| Formula | Symmetry | System | Theory | Remark | Result |
|---|---|---|---|---|---|
| 2H delafossite copper(I) aluminate | - | -3.6% (11-20) biaxial strain, out-of-plane dimension fixed | DFT (r2SCAN) | - | total energy per atom referenced to zero strain 48.88 meV/atom; mean biaxial stress (tension positive) -24.00 GPa |
| Cs6OTe2 | P-3m1 | - | DFT (r2SCAN) | doubtful | hole eff. mass (directional harmonic avg.) 1.750 m0 |